At the r²SCAN level, CsFeAl2F9 (C2/c) shows a volume of 13.0 Å³ per atom.